First-principles data

r2SCAN+rVV10 predicts that Im-3m Li(100) on I4/m Ti4O5(100) has a W$_{sep}$ of 1.89 J/m2, a minimum interfacial distance of 1.88 Å and a contact potential difference Φ(Li) − Φ(Ti$_{4}$O$_{5}$) of -0.238 eV.
r2SCAN+rVV10 predicts that a film of face-centered cubic Al(110) on trigonal BaZnO$_{2}$(01$\bar{1}$2) (remark: this method failed a lab check: work of separation) has a W$_{sep}$ of 1.76 J/m2.
r2SCAN+rVV10 predicts that a film of L12 ThRh$_{3}$(110) on fcc Cu(110), lattice match 3 has a W$_{sep}$ of 3.64 J/m2, a minimum interfacial distance of 2.39 Å and a contact potential difference Φ(ThRh$_{3}$) − Φ(Cu) of -0.260 eV.
r2SCAN+rVV10 predicts that a film of tetragonal NbP(101) on trigonal GeO$_{2}$(10$\bar{1}$0), lattice match 3 has a minimum interfacial distance of 2.13 Å.
r2SCAN+rVV10 with HSE06 band edges gives the tetragonal Ba$_{2}$SnO$_{4}$(001)/cubic Si(100) heterojunction a ΔE$_{v}$ (Ba$_{2}$SnO$_{4}$ relative to Si) of -3.01 eV and a ΔE$_{c}$ (Ba$_{2}$SnO$_{4}$ relative to Si) of 0.300 eV.
r2SCAN+rVV10 with HSE06 band edges predicts that tetragonal Mo$_{5}$Ge$_{3}$(110) on an orthorhombic SrH$_{2}$(100) substrate (remark: this method failed a lab check: a barrier's change between two metals on one substrate) has a barrier height Φ$_{Bn}$ of 1.57 eV and a barrier height Φ$_{Bp}$ of 2.64 eV.
r2SCAN+rVV10 gives a film of bct In(101) on cubic BAs(111)B (remark: this method failed a lab check: work of separation) a W$_{sep}$ of 1.47 J/m2.
r2SCAN+rVV10 predicts that a film of cubic MgSe$_{2}$(110) on cubic HfO$_{2}$(110) has a W$_{sep}$ of 1.19 J/m2, a minimum interfacial distance of 1.98 Å and an interface dipole of 1.51 eV.
r2SCAN+rVV10 predicts that a film of 3C-Ag(111) on orthorhombic Ru$_{2}$Si(010) has a W$_{sep}$ of 2.67 J/m2, a minimum interfacial distance of 2.54 Å and a contact potential difference Φ(Ag) − Φ(Ru$_{2}$Si) of -0.344 eV.
r2SCAN+rVV10 with HSE06 band edges gives I4/m Ba2CaWO6(101) on Pn-3m Cu2O(111) a ΔE$_{v}$ (Ba$_{2}$CaWO$_{6}$ relative to Cu$_{2}$O) of -1.11 eV and a ΔE$_{c}$ (Ba$_{2}$CaWO$_{6}$ relative to Cu$_{2}$O) of 1.18 eV.
r2SCAN+rVV10 with HSE06 band edges gives the thortveitite-type In$_{2}$Si$_{2}$O$_{7}$(010)/cubic BaSe(100) heterojunction a ΔE$_{v}$ (In$_{2}$Si$_{2}$O$_{7}$ relative to BaSe) of -2.41 eV and a ΔE$_{c}$ (In$_{2}$Si$_{2}$O$_{7}$ relative to BaSe) of -0.299 eV.
r2SCAN+rVV10 predicts that Fm-3m Al(110) on Cmc21 Ag5SbS4(010) (remark: this method failed a lab check: work of separation) has a W$_{sep}$ of 1.22 J/m2.
r2SCAN+rVV10 predicts that a film of cubic Laves phase PrMg$_{2}$(111) on MgCu2-type YPt$_{2}$(111) has a W$_{sep}$ of 3.10 J/m2, a minimum interfacial distance of 2.63 Å and a contact potential difference Φ(PrMg$_{2}$) − Φ(YPt$_{2}$) of -1.10 eV.
r2SCAN+rVV10 predicts that zinc-blende GaBi (F-43m) has a V/N of 31.5 A^3/atom.
r2SCAN+rVV10 predicts that a film of cubic LaZn(110) on rhombohedral Bi$_{2}$Te$_{3}$(0001) has a minimum interfacial distance of 2.75 Å and an interface dipole of -1.17 eV.
r2SCAN+rVV10 with HSE06 band edges gives the cubic Rb$_{2}$O(111)/trigonal SiO$_{2}$(01$\bar{1}$1) heterojunction, lattice match 2 a ΔE$_{v}$ (Rb$_{2}$O relative to SiO$_{2}$) of 6.29 eV and a ΔE$_{c}$ (Rb$_{2}$O relative to SiO$_{2}$) of 1.17 eV.
r2SCAN+rVV10 gives a film of hexagonal ZrNi$_{3}$(10$\bar{1}$0) on tetragonal BaZrN$_{2}$(001) (remark: this method failed a lab check: work of separation) a W$_{sep}$ of 2.13 J/m2.
r2SCAN+rVV10 with HSE06 band edges gives cubic CoGa(110) on a cubic CaS(100) substrate (remark: this method failed a lab check: a barrier's change between two metals on one substrate) a barrier height Φ$_{Bn}$ of 0.744 eV and a barrier height Φ$_{Bp}$ of 2.65 eV.
HSE06 with spin–orbit coupling predicts that GaAs/In0.125Al0.5Ga0.375As0.1875P0.8125 on GaAs(001) has a ΔE$_{c}$ (In$_{0.125}$Al$_{0.5}$Ga$_{0.375}$As$_{0.1875}$P$_{0.8125}$ relative to GaAs) of 0.0279 eV, a ΔE$_{v}$ (GaAs relative to In$_{0.125}$Al$_{0.5}$Ga$_{0.375}$As$_{0.1875}$P$_{0.8125}$) of 0.573 eV, a computed band gap of GaAs of 1.30 eV and a computed band gap of In$_{0.125}$Al$_{0.5}$Ga$_{0.375}$As$_{0.1875}$P$_{0.8125}$ of 1.91 eV.
r2SCAN+rVV10 predicts that a film of monoclinic TaAs$_{2}$(20$\bar{1}$) on monoclinic NbAs$_{2}$(20$\bar{1}$) has a W$_{sep}$ of 2.73 J/m2, a minimum interfacial distance of 2.44 Å and a contact potential difference Φ(TaAs$_{2}$) − Φ(NbAs$_{2}$) of 0.0764 eV.
r2SCAN+rVV10 predicts that a film of CsCl-type ErMg(100) on cubic SrZrO$_{3}$(100) has a minimum interfacial distance of 2.21 Å and an interface dipole of 1.53 eV.
r2SCAN+rVV10 with HSE06 band edges gives face-centered cubic Au(100) on a tetragonal BaS$_{3}$(100) substrate (remark: this method failed a lab check: a barrier's change between two metals on one substrate) a barrier height Φ$_{Bn}$ of 0.846 eV and a barrier height Φ$_{Bp}$ of 1.61 eV.
r2SCAN+rVV10 gives a film of wurtzite-stannite Cu$_{2}$CdSiS$_{4}$(010) on trigonal HfSe$_{2}$(0001) a W$_{sep}$ of 0.307 J/m2, a minimum interfacial distance of 2.97 Å and an interface dipole of 0.123 eV.
r2SCAN+rVV10 gives a film of α-Ga(111) on hexagonal Mg(0001) a W$_{sep}$ of 1.47 J/m2, a minimum interfacial distance of 2.65 Å and a contact potential difference Φ(Ga) − Φ(Mg) of 0.608 eV.